Simulation summary

| Compound | System | Functional | Ground-state QTAIM charge of Mo [e] | Bader charge of Mo with the core hole (hole charge included) [e] |
|---|---|---|---|---|
| pristine molybdenum (110) substrate | surface Mo atom (bonded to 10 Mo, and to N of the adsorbate; 0.1 Å above the adsorbate-free surface's top heavy atom; one of 2 alike) beside intact adsorbed 1,2,4-triazole, at a coverage of 0.89/nm² | r²SCAN on r²SCAN+rVV10 geometries | 0.29 | -0.15 |